First-principles data

## InGaO3 II, +0.5% strain applied along the [0001] axis
HSE06@PBE results
calculated band gap: 3.12 eV
expt.: unstrained InGaO3 (β-Ga2O3 type, C2/m): band gap = 3.3 eV (approximate)